Calculated properties

C on Si's site with added F near the interface of SiO2 on the polar faces of 4H-SiC, 5.8 Å into the 4H-SiC from interface 1, the Si face, (0001), of 4H-SiC against SiO2
functional: r2SCAN
remark: one site in one model; a metastable level in HSE06; the same calculation in HSE06 missed its lab check
(+1/0) charge transition level above the VBM of 4H-SiC: 1.50 eV
(0/-1) charge transition level above the VBM of 4H-SiC: 1.25 eV